{"formula": "eta2-AlCu", "xc": "DFT-PBEsol", "near-Fermi-level density of states (DOS, window half-width ≈ 0.4 eV) [states/eV per atom]": 0.213}
{"formula": "Sc14HfTi", "sg": "Amm2", "case": "neutral C interstitial, 32-atom cell", "xc": "DFT-PBEsol", "near-Fermi-level density of states (DOS, window half-width ≈ 0.4 eV) [states/eV per atom]": 1.545}